Calculated properties

Compound & Space group & System & Functional & Density of states N(E) averaged over approximately E_F ± 0.4 eV [states/eV per atom] \\
\hline
MoPtTe4 & P-6m2 & - & LDA & 0.499 \\
YCuAs2 & P4/nmm & Sn substituting for As (4-fold site), 1 in 16 & LDA & 0.305 \\
AgAu & P4/mmm & - & WC & 0.262 \\
AgAlCd2Te4 & Pmm2 & Br substituting for Te (BrTe) (next to 1 Ag, 1 Al and 2 Cd), 1 in every 16 substituted & PBE+D4 & 0.087 \\